Crystal & Symmetry & Method & Calculated widest gap near the Fermi level [eV] & Calculated gap between filled and empty levels [eV] \\
\hline
ordered AlSe0.75S0.25 & P3m1 & hybrid DFT (HSE06) & 1.858 & 1.858 \\